Calculated properties

| crystal | system | functional | remark | result |
|---|---|---|---|---|
| hydroxylated low-cristobalite SiO₂(101) with 4.9 non-geminal silanols per nm² | etch step (*O)3Si(OH) + HF(g) → (*O)3SiF + H2O(g) (HF replacing OH, with a neighbouring group of the surface as the proton's relay), periodic surface cell, 1.63 nm² in area | r2SCAN+rVV10 | not checked against measurements | adsorption energy before reaction (negative if bound) -0.72 eV; energy of reaction between the separated reactants and the separated products -0.26 eV; reaction energy from the separated reactants to the separated products, at the best site found -0.34 eV; ΔE_rxn (separated reactants → adsorbed products, before desorption) -0.53 eV; desorption energy of the product molecule 0.27 eV |
| clean Si(111)-2×2 with adatoms | reaction SiH3CH3(g) → SiH3* + CH3* (dissociative adsorption; SiH3 goes to the Si rest atom and CH3 to the Si adatom) at an adatom and the nearest rest atom (bare Si and bare Si), simulation box cross-sectional area: 1.54 nm2 | r2SCAN+rVV10 | not checked against measurements | reactant adsorption energy (negative if bound) -0.34 eV; reaction energy ΔE (separated reactants → product) -2.03 eV |